{"formula": "W4Ta", "sg": "I4/m", "xc": "PBEsol", "formation energy [eV/atom]": -0.1}
{"formula": "V4Cr3Ru", "sg": "Pmmm", "xc": "OFR2", "formation energy [eV/atom]": -0.2}